| Compound | Symmetry | System | Method | Remark | Result |
|---|---|---|---|---|---|
| TiC/o-HfO2/TiC stack in short circuit ((001)-oriented Pca2_1 film, Ti-terminated (111) electrodes) | - | 8-cation-layer film, NaCl-type TiC coherently strained to it, single domain, atomically abrupt interfaces, cubic fluorite as the polarization reference | LDA on r2SCAN+rVV10 geometries | not checked against measurements; the film became distorted at an interface | out-of-plane electric field in the film (negative when opposite to the polarization) -2.5 MV/cm |
| α-cristobalite SiO2(101) with 4.9 single silanols per nm² | - | band of the Si-O stretch of OH bonded to Si (the lower in wavenumber of 2 such; one mode per cell) at the reacting site before the step O-Mo(NMe2)3* → O-MoH(NMe2)2* + MeN=CH2 (earlier: Mo(NMe2)4 binds at O-H and loses NMe2 as HNMe2), 1.6 nm² cell | PBEsol | such values missed their lab check in r2SCAN+rVV10 | harmonic vibrational frequency 891 cm⁻¹ |
| aqueous oxidation of the Si-Sb bond of SiF3-SbH2 (a cluster model of antimony-doped silicon) by HO2⁻ | - | stepwise oxidative pathway, 1 M etchant, 3 added explicit waters | ωB97M-V/SMD//B3LYP-D4 | this method missed its lab check; no saddle was found, so a constrained structure stands in for it | electronic energy of the first saddle point (Si–O bond formation) measured from the separated reactants -25.0 kJ/mol |
| MoC | #187 | interstitial Ag (Ag_i) diffusion | RPBE on r2SCAN geometries | not checked against measurements | in-plane migration barrier, (001) plane 1.77 eV; 3D migration barrier 3.14 eV; solution energy at the highest saddle point, relative to bulk Ag 13.02 eV; energy cost of the true interstitial over the most stable form, where it replaces a host atom on its site 1.20 eV; direct interstitial hopping barrier (no intermediate substitutional configuration) 3.29 eV |